Formula, Symmetry, Theory, "1D u_rms (V, 298 K, HSE06) [Å]", Mean vibration frequency ⟨ω⟩ of vanadium atoms at the HSE06 level [cm⁻¹]
VMg2O4, I41/amd, harmonic phonons in HSE06 (with PBEsol+U's Born charges), 0.061, 340